amorphous InGaZnO4 (a-InGaZnO4), In atom (bonded to 5 O; to 6 O without the defect; 2.46 Å from the defect) at an O vacancy (charge +2; the missing O was bonded to 2 In and 1 Ga; nearest metals Ga at 2.4 Å, In at 2.5 Å, In at 2.5 Å, Ga at 3.0 Å and Zn at 3.1 Å) by r2SCAN meta-GGA (remark: such values missed their lab check, which had only other elements; a learned potential made the glass) => C_Q (e²qQ/h) of ¹¹⁵In 333 MHz, electric field gradient asymmetry parameter 0.37